Relaxed structures from a DFT study of the gas-phase silylation Sc(N(CH3)2)3 + Si2H6 → Sc(N(CH3)2)2(SiH3) + SiH3N(CH3)2

They can include metastable forms and fragments. Learned potentials proposed many of the starting structures.

A free molecule (4 C, 15 H, 2 N, 1 Sc and 1 Si atoms, singlet), relaxed in ωB97X-D3(BJ):
23
pbc="F F F"
Sc -0.27 -0.093 0.33
C 2.519 -1.006 -0.772
H 3.471 -0.807 -0.241
H 2.362 -0.185 -1.49
H 2.658 -1.938 -1.355
N 1.403 -1.103 0.142
C 1.56 -2.174 1.113
H 2.458 -2.034 1.746
H 0.688 -2.216 1.793
H 1.644 -3.167 0.629
C 0.039 1.97 -2.022
H 0.245 3.045 -1.852
H 1.006 1.467 -2.179
H -0.535 1.892 -2.967
N -0.67 1.376 -0.911
C -1.957 2.003 -0.66
H -2.639 1.918 -1.529
H -1.858 3.079 -0.416
H -2.465 1.523 0.199
Si -2.092 -0.767 2.29
H -1.543 -1.519 3.468
H -3.195 -1.655 1.783
H -2.828 0.391 2.901

The products' complex (6 C, 24 H, 3 N, 1 Sc and 2 Si atoms, singlet), relaxed in ωB97X-D3(BJ):
36
pbc="F F F"
Sc 0.174 0.455 0.656
C 1.742 2.084 -1.584
H 2.163 3.09 -1.387
H 2.542 1.349 -1.404
H 1.491 2.046 -2.666
N 0.598 1.806 -0.75
C -0.462 2.782 -0.923
H -0.885 2.772 -1.95
H -1.293 2.586 -0.218
H -0.116 3.814 -0.72
C 1.295 -1.579 2.375
H 1.301 -2.666 2.146
H 1.992 -1.418 3.222
H 0.283 -1.328 2.749
N 1.628 -0.769 1.221
C 2.942 -1.054 0.699
H 3.739 -0.875 1.449
H 3.042 -2.11 0.368
H 3.161 -0.415 -0.172
C -2.49 -0.347 -0.792
H -3.084 -0.937 -1.514
H -2.49 0.704 -1.112
H -2.974 -0.411 0.194
N -1.104 -0.848 -0.706
C -1.074 -2.227 -0.178
H -1.697 -2.903 -0.79
H -1.455 -2.237 0.856
H -0.04 -2.597 -0.168
Si -1.793 0.968 2.527
H -2.561 -0.299 2.83
H -1.428 1.471 3.893
H -2.893 1.9 2.087
Si -0.223 -0.69 -2.244
H 1.225 -0.816 -1.973
H -0.614 0.551 -2.939
H -0.641 -1.853 -3.082

The reactants' complex (6 C, 24 H, 3 N, 1 Sc and 2 Si atoms, singlet), relaxed in ωB97X-D3(BJ):
36
pbc="F F F"
Sc 0.259 0.223 -0.368
C 2.542 -0.176 1.455
H 3.288 -0.997 1.411
H 2.967 0.614 2.109
H 1.654 -0.582 1.974
N 2.188 0.315 0.14
C 3.336 0.805 -0.588
H 3.843 1.637 -0.056
H 4.099 0.016 -0.753
H 3.032 1.187 -1.577
C 0.772 0.06 -3.196
H 0.299 -0.638 -3.917
H 1.546 -0.517 -2.653
H 1.307 0.831 -3.79
N -0.187 0.63 -2.27
C -1.226 1.369 -2.946
H -1.823 0.728 -3.628
H -1.922 1.817 -2.217
H -0.816 2.198 -3.56
C -0.872 1.18 2.392
H -1.534 0.743 3.166
H -1.04 2.276 2.412
H 0.169 1.002 2.706
N -1.114 0.626 1.073
C -2.478 0.871 0.643
H -2.739 1.949 0.676
H -2.63 0.529 -0.396
H -3.223 0.339 1.27
Si -1.05 -2.476 0.195
H 0.314 -1.918 -0.133
H -2.018 -1.739 -0.652
H -0.946 -3.872 -0.307
Si -1.438 -2.272 2.473
H -2.633 -1.435 2.723
H -0.24 -1.702 3.136
H -1.685 -3.622 3.054
